Computed values

Crystal; Case; Method; Valence band maximum below the vacuum level [eV]
Sb2Se2Te; sheet, two layers, parallel, Se over Te; LDA; 5.33